crystal  symmetry  case  theory  remark  nearest-neighbour Cl–O distance, charge state +5 [angstrom]  nearest-neighbour Cl–O distance, charge state +3 [angstrom]  nearest-neighbour Cl–O distance, charge state +1 [angstrom]  nearest-neighbour Cl–O distance, charge state -1 [angstrom]
B-Ta2O5  C2/c  interstitial Cl  DD-RSH-CAM  this charge state isn't settled  1.48  1.56  1.68  2.45